{"formula": "gaseous AlCl3(NHMe2)", "case": "name: trichloro(dimethylamine)aluminium", "xc": "binary-encounter-Bethe (BEB) theory on G0W0 levels//ωB97X-D3(BJ)", "remark": "not checked against measurements", "total electron-impact ionization cross section Q_ion(12 eV) [Å²]": 0.299, "total electron-impact ionization cross section Q_ion(15 eV) [Å²]": 2.79, "total electron-impact ionization cross section Q_ion(20 eV) [Å²]": 7.76, "total electron-impact ionization cross section Q_ion(30 eV) [Å²]": 14.7, "total electron-impact ionization cross section Q_ion(50 eV) [Å²]": 20.2, "total electron-impact ionization cross section Q_ion(70 eV) [Å²]": 21.1}
{"formula": "gaseous c-C4F7", "case": "name: heptafluorocyclobutyl radical", "xc": "binary-encounter-Bethe (BEB) theory on G0W0 levels//ωB97X-D3(BJ)", "remark": "not checked against measurements", "total electron-impact ionization cross section Q_ion(12 eV) [Å²]": 0.0405, "total electron-impact ionization cross section Q_ion(15 eV) [Å²]": 0.273, "total electron-impact ionization cross section Q_ion(20 eV) [Å²]": 1.63, "total electron-impact ionization cross section Q_ion(30 eV) [Å²]": 5.73, "total electron-impact ionization cross section Q_ion(50 eV) [Å²]": 10.6, "total electron-impact ionization cross section Q_ion(70 eV) [Å²]": 12.8}
{"formula": "gaseous TaCl4(NMe2)", "case": "name: tetrachloro(dimethylamido)tantalum", "xc": "binary-encounter-Bethe (BEB) theory on G0W0 levels//ωB97X-D3(BJ)", "remark": "not checked against measurements", "total electron-impact ionization cross section Q_ion(12 eV) [Å²]": 0.653, "total electron-impact ionization cross section Q_ion(15 eV) [Å²]": 3.90, "total electron-impact ionization cross section Q_ion(20 eV) [Å²]": 10.3, "total electron-impact ionization cross section Q_ion(30 eV) [Å²]": 18.8, "total electron-impact ionization cross section Q_ion(50 eV) [Å²]": 25.4, "total electron-impact ionization cross section Q_ion(70 eV) [Å²]": 26.5}
{"formula": "gaseous RuOF2", "case": "name: difluorooxoruthenium", "xc": "binary-encounter-Bethe (BEB) theory on G0W0 levels//ωB97X-D3(BJ)", "remark": "not checked against measurements", "total electron-impact ionization cross section Q_ion(12 eV) [Å²]": 0.169, "total electron-impact ionization cross section Q_ion(15 eV) [Å²]": 0.594, "total electron-impact ionization cross section Q_ion(20 eV) [Å²]": 2.15, "total electron-impact ionization cross section Q_ion(30 eV) [Å²]": 4.75, "total electron-impact ionization cross section Q_ion(50 eV) [Å²]": 7.34, "total electron-impact ionization cross section Q_ion(70 eV) [Å²]": 8.34}
{"formula": "gaseous Sn(SiMe3)Cl3", "case": "name: trichloro(trimethylsilyl)tin", "xc": "binary-encounter-Bethe (BEB) theory on G0W0 levels//ωB97X-D3(BJ)", "remark": "not checked against measurements", "total electron-impact ionization cross section Q_ion(12 eV) [Å²]": 0.541, "total electron-impact ionization cross section Q_ion(15 eV) [Å²]": 3.84, "total electron-impact ionization cross section Q_ion(20 eV) [Å²]": 10.6, "total electron-impact ionization cross section Q_ion(30 eV) [Å²]": 19.4, "total electron-impact ionization cross section Q_ion(50 eV) [Å²]": 25.9, "total electron-impact ionization cross section Q_ion(70 eV) [Å²]": 26.8}
{"formula": "gaseous Ni(O2CH)2", "case": "name: bis(formato)nickel", "xc": "binary-encounter-Bethe (BEB) theory on Hartree-Fock orbitals with an ωB97M-V threshold", "remark": "not checked against measurements; a ground state's spin is unsure", "total electron-impact ionization cross section Q_ion(12 eV) [Å²]": 0.0156, "total electron-impact ionization cross section Q_ion(15 eV) [Å²]": 0.487, "total electron-impact ionization cross section Q_ion(20 eV) [Å²]": 2.05}
{"formula": "gaseous GeCl(NH2)3", "case": "name: triaminochlorogermane", "xc": "binary-encounter-Bethe (BEB) theory on G0W0 levels//ωB97X-D3(BJ)", "remark": "not checked against measurements", "total electron-impact ionization cross section Q_ion(12 eV) [Å²]": 0.578, "total electron-impact ionization cross section Q_ion(15 eV) [Å²]": 2.32, "total electron-impact ionization cross section Q_ion(20 eV) [Å²]": 5.59, "total electron-impact ionization cross section Q_ion(30 eV) [Å²]": 10.3, "total electron-impact ionization cross section Q_ion(50 eV) [Å²]": 14.2, "total electron-impact ionization cross section Q_ion(70 eV) [Å²]": 14.9}
{"formula": "gaseous TMDSO", "case": "name: 1,1,3,3-tetramethyldisiloxane", "xc": "binary-encounter-Bethe (BEB) theory on G0W0 levels//ωB97X-D3(BJ)", "remark": "not checked against measurements", "total electron-impact ionization cross section Q_ion(12 eV) [Å²]": 0.401, "total electron-impact ionization cross section Q_ion(15 eV) [Å²]": 2.33, "total electron-impact ionization cross section Q_ion(20 eV) [Å²]": 7.52, "total electron-impact ionization cross section Q_ion(30 eV) [Å²]": 14.8, "total electron-impact ionization cross section Q_ion(50 eV) [Å²]": 20.4, "total electron-impact ionization cross section Q_ion(70 eV) [Å²]": 21.4}
{"formula": "gaseous ZnCl2(CO)", "case": "name: carbonyldichlorozinc", "xc": "binary-encounter-Bethe (BEB) theory on G0W0 levels//ωB97X-D3(BJ)", "remark": "not checked against measurements", "total electron-impact ionization cross section Q_ion(12 eV) [Å²]": 0.129, "total electron-impact ionization cross section Q_ion(15 eV) [Å²]": 1.58, "total electron-impact ionization cross section Q_ion(20 eV) [Å²]": 4.06, "total electron-impact ionization cross section Q_ion(30 eV) [Å²]": 7.91, "total electron-impact ionization cross section Q_ion(50 eV) [Å²]": 11.3, "total electron-impact ionization cross section Q_ion(70 eV) [Å²]": 12.1}
{"formula": "gaseous WCl5(NCO)", "case": "name: pentachloro(isocyanato)tungsten", "xc": "binary-encounter-Bethe (BEB) theory on Hartree-Fock orbitals with an ωB97M-V threshold", "remark": "not checked against measurements", "total electron-impact ionization cross section Q_ion(12 eV) [Å²]": 0.0982, "total electron-impact ionization cross section Q_ion(15 eV) [Å²]": 1.76}